Relaxed structures from a DFT study of the step Me* → CH2* + H* (earlier: Me is adsorbed alone) on bare Ru(0001)

They can include metastable forms, forms that only their symmetry keeps from distorting, and reference structures, such as a clean host or a free molecule. Many lattices were held, and may come from another functional. Learned potentials proposed many of the starting structures, and made any amorphous part.

A slab (1 C, 3 H and 64 Ru atoms), relaxed in r2SCAN+rVV10 with the first 32 atoms held:
68
Lattice="10.788 0 0 -5.394 9.3427 0 0 0 18" pbc="T T F"
Ru 0 1.557 4.75
Ru 2.697 1.557 4.75
Ru 5.394 1.557 4.75
Ru 8.091 1.557 4.75
Ru -1.348 3.893 4.75
Ru 1.348 3.893 4.75
Ru 4.045 3.893 4.75
Ru 6.743 3.893 4.75
Ru -2.697 6.228 4.75
Ru 0 6.228 4.75
Ru 2.697 6.228 4.75
Ru 5.394 6.228 4.75
Ru -4.045 8.564 4.75
Ru -1.348 8.564 4.75
Ru 1.348 8.564 4.75
Ru 4.045 8.564 4.75
Ru 1.348 0.779 6.876
Ru 4.045 0.779 6.876
Ru 6.743 0.779 6.876
Ru 9.44 0.779 6.876
Ru 0 3.114 6.876
Ru 2.697 3.114 6.876
Ru 5.394 3.114 6.876
Ru 8.091 3.114 6.876
Ru -1.348 5.45 6.876
Ru 1.348 5.45 6.876
Ru 4.045 5.45 6.876
Ru 6.743 5.45 6.876
Ru -2.697 7.786 6.876
Ru 0 7.786 6.876
Ru 2.697 7.786 6.876
Ru 5.394 7.786 6.876
Ru 5.405 1.547 9.001
Ru 8.101 1.547 9
Ru 0.006 1.554 9.004
Ru 2.711 1.553 9.006
Ru -1.336 3.89 9
Ru 1.357 3.878 8.995
Ru 4.05 3.89 9
Ru 6.752 3.887 8.997
Ru -2.683 6.224 9.001
Ru 0.005 6.221 9.001
Ru 2.711 6.221 8.998
Ru 5.399 6.225 9
Ru -4.036 8.554 9.006
Ru -1.348 8.564 8.993
Ru 1.357 8.563 9.001
Ru 4.062 8.564 8.995
Ru 4.045 0.785 11.048
Ru 6.75 0.814 11.049
Ru 9.45 0.785 11.048
Ru 0 3.101 11.048
Ru 2.706 3.1 11.048
Ru 5.397 3.111 11.049
Ru 8.094 3.111 11.048
Ru -1.376 5.426 11.048
Ru 4.083 5.429 11.046
Ru 6.745 5.449 11.048
Ru -2.703 7.782 11.049
Ru 5.41 7.782 11.048
Ru 1.355 0.776 11.052
Ru 1.353 5.469 11.075
Ru 0.024 7.771 11.076
Ru 2.682 7.77 11.075
C 1.348 7.007 12.77
H 1.349 5.977 13.201
H 0.458 7.52 13.206
H 2.24 7.52 13.204

A slab (1 C, 3 H and 64 Ru atoms), relaxed in rev-vdW-DF2 with the first 32 atoms held:
68
Lattice="10.788 0 0 -5.394 9.3427 0 0 0 18" pbc="T T F"
Ru 0 1.557 4.75
Ru 2.697 1.557 4.75
Ru 5.394 1.557 4.75
Ru 8.091 1.557 4.75
Ru -1.348 3.893 4.75
Ru 1.348 3.893 4.75
Ru 4.045 3.893 4.75
Ru 6.743 3.893 4.75
Ru -2.697 6.228 4.75
Ru 0 6.228 4.75
Ru 2.697 6.228 4.75
Ru 5.394 6.228 4.75
Ru -4.045 8.564 4.75
Ru -1.348 8.564 4.75
Ru 1.348 8.564 4.75
Ru 4.045 8.564 4.75
Ru 1.348 0.779 6.876
Ru 4.045 0.779 6.876
Ru 6.743 0.779 6.876
Ru 9.44 0.779 6.876
Ru 0 3.114 6.876
Ru 2.697 3.114 6.876
Ru 5.394 3.114 6.876
Ru 8.091 3.114 6.876
Ru -1.348 5.45 6.876
Ru 1.348 5.45 6.876
Ru 4.045 5.45 6.876
Ru 6.743 5.45 6.876
Ru -2.697 7.786 6.876
Ru 0 7.786 6.876
Ru 2.697 7.786 6.876
Ru 5.394 7.786 6.876
Ru 5.403 1.548 9.005
Ru 8.098 1.548 9.005
Ru 0.004 1.555 9.009
Ru 2.709 1.555 9.012
Ru -1.338 3.892 9.005
Ru 1.355 3.88 9.001
Ru 4.049 3.892 9.005
Ru 6.75 3.888 9.003
Ru -2.684 6.226 9.005
Ru 0.003 6.223 9.008
Ru 2.71 6.221 9.004
Ru 5.396 6.226 9.005
Ru -4.038 8.556 9.011
Ru -1.35 8.565 8.998
Ru 1.354 8.565 9.007
Ru 4.059 8.565 9
Ru 1.353 0.776 11.068
Ru 4.045 0.785 11.064
Ru 6.749 0.814 11.065
Ru 9.447 0.785 11.064
Ru -0.001 3.104 11.064
Ru 2.705 3.103 11.064
Ru 5.395 3.113 11.064
Ru 8.093 3.112 11.064
Ru -1.376 5.427 11.065
Ru 4.081 5.431 11.063
Ru 1.353 5.466 11.089
Ru 6.745 5.45 11.064
Ru -2.702 7.783 11.064
Ru 0.019 7.773 11.092
Ru 2.684 7.772 11.089
Ru 5.406 7.783 11.064
C 1.347 7.007 12.785
H 1.348 5.969 13.221
H 0.45 7.525 13.226
H 2.246 7.525 13.223

A slab (1 C, 3 H and 64 Ru atoms), relaxed in PBEsol with the first 32 atoms held:
68
Lattice="10.788 0 0 -5.394 9.3427 0 0 0 18" pbc="T T F"
Ru 0 1.557 4.75
Ru 2.697 1.557 4.75
Ru 5.394 1.557 4.75
Ru 8.091 1.557 4.75
Ru -1.348 3.893 4.75
Ru 1.348 3.893 4.75
Ru 4.045 3.893 4.75
Ru 6.743 3.893 4.75
Ru -2.697 6.228 4.75
Ru 0 6.228 4.75
Ru 2.697 6.228 4.75
Ru 5.394 6.228 4.75
Ru -4.045 8.564 4.75
Ru -1.348 8.564 4.75
Ru 1.348 8.564 4.75
Ru 4.045 8.564 4.75
Ru 1.348 0.779 6.876
Ru 4.045 0.779 6.876
Ru 6.743 0.779 6.876
Ru 9.44 0.779 6.876
Ru 0 3.114 6.876
Ru 2.697 3.114 6.876
Ru 5.394 3.114 6.876
Ru 8.091 3.114 6.876
Ru -1.348 5.45 6.876
Ru 1.348 5.45 6.876
Ru 4.045 5.45 6.876
Ru 6.743 5.45 6.876
Ru -2.697 7.786 6.876
Ru 0 7.786 6.876
Ru 2.697 7.786 6.876
Ru 5.394 7.786 6.876
Ru 5.404 1.547 8.982
Ru 8.099 1.547 8.981
Ru 0.005 1.555 8.985
Ru 2.71 1.554 8.986
Ru -1.336 3.891 8.981
Ru 1.356 3.878 8.976
Ru 4.049 3.891 8.981
Ru 6.751 3.888 8.978
Ru -2.683 6.226 8.982
Ru 0.002 6.222 8.981
Ru 2.712 6.22 8.979
Ru 5.397 6.226 8.981
Ru -4.037 8.555 8.987
Ru -1.35 8.565 8.973
Ru 1.355 8.566 8.981
Ru 4.061 8.565 8.976
Ru 1.354 0.775 11.015
Ru 4.044 0.787 11.013
Ru 6.749 0.817 11.014
Ru 9.449 0.787 11.013
Ru -0.002 3.102 11.013
Ru 2.706 3.102 11.012
Ru 5.396 3.112 11.012
Ru 8.094 3.113 11.012
Ru -1.378 5.425 11.015
Ru 4.083 5.428 11.013
Ru 6.745 5.45 11.012
Ru 1.354 5.473 11.041
Ru -2.705 7.784 11.014
Ru 0.024 7.771 11.043
Ru 2.68 7.769 11.041
Ru 5.409 7.783 11.012
C 1.347 7.008 12.673
H 1.347 5.964 13.115
H 0.443 7.529 13.118
H 2.251 7.529 13.116

A slab (1 C, 3 H and 64 Ru atoms), relaxed in r2SCAN+rVV10 with the first 32 atoms held:
68
Lattice="10.788 0 0 -5.394 9.3427 0 0 0 19" pbc="T T F"
Ru 0 1.557 4.75
Ru 2.697 1.557 4.75
Ru 5.394 1.557 4.75
Ru 8.091 1.557 4.75
Ru -1.348 3.893 4.75
Ru 1.348 3.893 4.75
Ru 4.045 3.893 4.75
Ru 6.743 3.893 4.75
Ru -2.697 6.228 4.75
Ru 0 6.228 4.75
Ru 2.697 6.228 4.75
Ru 5.394 6.228 4.75
Ru -4.045 8.564 4.75
Ru -1.348 8.564 4.75
Ru 1.348 8.564 4.75
Ru 4.045 8.564 4.75
Ru 1.348 0.779 6.876
Ru 4.045 0.779 6.876
Ru 6.743 0.779 6.876
Ru 9.44 0.779 6.876
Ru 0 3.114 6.876
Ru 2.697 3.114 6.876
Ru 5.394 3.114 6.876
Ru 8.091 3.114 6.876
Ru -1.348 5.45 6.876
Ru 1.348 5.45 6.876
Ru 4.045 5.45 6.876
Ru 6.743 5.45 6.876
Ru -2.697 7.786 6.876
Ru 0 7.786 6.876
Ru 2.697 7.786 6.876
Ru 5.394 7.786 6.876
Ru 0.007 1.548 9.001
Ru 2.706 1.542 8.999
Ru 5.405 1.551 9.004
Ru 8.099 1.555 8.997
Ru -1.341 3.892 9.002
Ru 1.355 3.895 9.008
Ru 4.047 3.895 9.008
Ru 6.749 3.891 8.998
Ru -2.69 6.229 8.994
Ru 0.019 6.218 9.003
Ru 2.709 6.217 8.962
Ru 5.393 6.224 9.006
Ru -4.031 8.563 9.008
Ru -1.347 8.565 8.999
Ru 1.359 8.566 9.004
Ru 4.05 8.567 9.01
Ru 1.349 0.784 11.047
Ru 4.059 0.782 11.046
Ru 6.746 0.781 11.046
Ru 9.445 0.787 11.049
Ru 2.709 3.061 11.044
Ru 5.389 3.125 11.049
Ru 8.086 3.112 11.045
Ru 6.724 5.444 11.049
Ru -2.688 7.769 11.047
Ru -0.029 7.816 11.042
Ru 5.435 7.807 11.046
Ru 0.006 3.098 11.069
Ru 1.315 5.432 11.145
Ru 4.115 5.423 11.129
Ru -1.337 5.463 11.067
Ru 2.699 7.807 11.082
H 0.002 4.664 12.195
C 2.729 6.168 12.468
H 2.721 7.328 12.822
H 2.761 5.727 13.472

A slab (1 C, 3 H and 64 Ru atoms), relaxed in rev-vdW-DF2 with the first 32 atoms held:
68
Lattice="10.788 0 0 -5.394 9.3427 0 0 0 19" pbc="T T F"
Ru 0 1.557 4.75
Ru 2.697 1.557 4.75
Ru 5.394 1.557 4.75
Ru 8.091 1.557 4.75
Ru -1.348 3.893 4.75
Ru 1.348 3.893 4.75
Ru 4.045 3.893 4.75
Ru 6.743 3.893 4.75
Ru -2.697 6.228 4.75
Ru 0 6.228 4.75
Ru 2.697 6.228 4.75
Ru 5.394 6.228 4.75
Ru -4.045 8.564 4.75
Ru -1.348 8.564 4.75
Ru 1.348 8.564 4.75
Ru 4.045 8.564 4.75
Ru 1.348 0.779 6.876
Ru 4.045 0.779 6.876
Ru 6.743 0.779 6.876
Ru 9.44 0.779 6.876
Ru 0 3.114 6.876
Ru 2.697 3.114 6.876
Ru 5.394 3.114 6.876
Ru 8.091 3.114 6.876
Ru -1.348 5.45 6.876
Ru 1.348 5.45 6.876
Ru 4.045 5.45 6.876
Ru 6.743 5.45 6.876
Ru -2.697 7.786 6.876
Ru 0 7.786 6.876
Ru 2.697 7.786 6.876
Ru 5.394 7.786 6.876
Ru 2.705 1.546 9.003
Ru 0.005 1.55 9.007
Ru 5.405 1.553 9.01
Ru 8.097 1.556 9.002
Ru -1.342 3.892 9.007
Ru 1.353 3.895 9.012
Ru 4.046 3.895 9.011
Ru 6.748 3.892 9.003
Ru -2.692 6.23 9.001
Ru 0.016 6.221 9.008
Ru 2.707 6.217 8.971
Ru 5.393 6.225 9.011
Ru -4.034 8.563 9.012
Ru -1.346 8.565 9.005
Ru 1.356 8.566 9.011
Ru 4.05 8.567 9.016
Ru 1.349 0.785 11.062
Ru 4.057 0.783 11.062
Ru 6.746 0.784 11.063
Ru 9.444 0.79 11.065
Ru 0.005 3.098 11.083
Ru 2.708 3.066 11.06
Ru 5.388 3.125 11.065
Ru 8.084 3.112 11.063
Ru 4.105 5.427 11.141
Ru 6.728 5.445 11.064
Ru -1.343 5.463 11.081
Ru -2.689 7.772 11.063
Ru -0.029 7.815 11.059
Ru 2.698 7.805 11.095
Ru 5.433 7.806 11.061
Ru 1.322 5.438 11.156
H 0.001 4.666 12.219
C 2.729 6.168 12.499
H 2.721 7.329 12.856
H 2.758 5.714 13.505

A slab (1 C, 3 H and 64 Ru atoms), relaxed in PBEsol with the first 32 atoms held:
68
Lattice="10.788 0 0 -5.394 9.3427 0 0 0 19" pbc="T T F"
Ru 0 1.557 4.75
Ru 2.697 1.557 4.75
Ru 5.394 1.557 4.75
Ru 8.091 1.557 4.75
Ru -1.348 3.893 4.75
Ru 1.348 3.893 4.75
Ru 4.045 3.893 4.75
Ru 6.743 3.893 4.75
Ru -2.697 6.228 4.75
Ru 0 6.228 4.75
Ru 2.697 6.228 4.75
Ru 5.394 6.228 4.75
Ru -4.045 8.564 4.75
Ru -1.348 8.564 4.75
Ru 1.348 8.564 4.75
Ru 4.045 8.564 4.75
Ru 1.348 0.779 6.876
Ru 4.045 0.779 6.876
Ru 6.743 0.779 6.876
Ru 9.44 0.779 6.876
Ru 0 3.114 6.876
Ru 2.697 3.114 6.876
Ru 5.394 3.114 6.876
Ru 8.091 3.114 6.876
Ru -1.348 5.45 6.876
Ru 1.348 5.45 6.876
Ru 4.045 5.45 6.876
Ru 6.743 5.45 6.876
Ru -2.697 7.786 6.876
Ru 0 7.786 6.876
Ru 2.697 7.786 6.876
Ru 5.394 7.786 6.876
Ru 2.708 6.217 8.945
Ru 0.006 1.55 8.982
Ru 2.706 1.544 8.979
Ru 5.404 1.552 8.985
Ru 8.099 1.555 8.978
Ru -1.342 3.892 8.982
Ru 1.356 3.894 8.989
Ru 4.046 3.894 8.987
Ru 6.748 3.892 8.979
Ru -2.691 6.229 8.976
Ru 0.018 6.221 8.985
Ru 5.393 6.226 8.986
Ru -4.031 8.563 8.988
Ru -1.348 8.564 8.98
Ru 1.357 8.567 8.985
Ru 4.051 8.568 8.99
Ru 1.349 0.786 11.011
Ru 4.058 0.783 11.01
Ru 6.748 0.785 11.012
Ru 9.444 0.79 11.014
Ru 0.005 3.101 11.032
Ru 2.708 3.062 11.011
Ru 5.388 3.125 11.013
Ru 8.085 3.111 11.011
Ru 6.725 5.447 11.013
Ru -1.338 5.462 11.029
Ru -2.69 7.771 11.012
Ru -0.031 7.817 11.009
Ru 2.699 7.807 11.047
Ru 5.434 7.807 11.012
Ru 1.317 5.435 11.103
Ru 4.109 5.426 11.087
H -0.004 4.663 12.146
C 2.728 6.183 12.405
H 2.718 7.365 12.773
H 2.761 5.754 13.424
